## LiTlO (P4/nmm)
rev-vdW-DF2 results
volume: 15.1 Å³/atom

## Li2CrVO4 (C2/m)
r²SCAN+U results
volume: 8.8 Å³/atom

## Co5H (P-3m1)
DFT (r2SCAN) results
volume: 9.3 Å³/atom

## ordered CsBa0.5Sr0.5F3 (Fm-3m)
DFT-PBE results
volume: 24.5 Å³/atom